Calculations on PtF4* → PtF3* + F* on Si-terminated PtSi(011) (b < a < c) with 12.7 Pt nm⁻² preadsorbed (A = 1.58 nm²) with rev-vdW-DF2 (remark: the layer has a lower arrangement that the search missed; the surface itself rearranges; counts from the reactant's rearranged layer; the top may be too high, as its layer is in a higher form than the reactant's; the layer is metastable) yield a length of the breaking Pt-F bond in the transition state of 2.44 angstrom, a rigid-slab imaginary frequency at the first-order saddle point, given as a positive number of 125 1/cm, a q_ads(TS), net Bader charge of -1.41 e and a zero-point energy correction to the forward activation energy of -0.02 eV.